DFT results

In2Si2O7 (space group C2/m), ion: Cu, by: interstitial, directions: 1 by r²SCAN (on a learned potential's structures, which DFT didn't relax again where its forces were small, with any size correction from that potential's own relaxations) => migration barrier for interstitial Cu along the easiest path 0.63 eV
perovskite terbium scandate by r²SCAN (on a learned potential's structures, which DFT didn't relax again where its forces were small, with any size correction from that potential's own relaxations) => migration barrier for interstitial Cu along the easiest path 0.402 eV
nickel selenate (space group Cmcm) by r²SCAN+U (on a learned potential's structures, which DFT didn't relax again where its forces were small, with any size correction from that potential's own relaxations) => migration barrier for interstitial Cu along the easiest path 1.644 eV
Gd₃GaO₆ (space group Cmc2₁) by r²SCAN (on a learned potential's structures, which DFT didn't relax again where its forces were small, with any size correction from that potential's own relaxations) => migration barrier for interstitial Cu along the easiest path 0.564 eV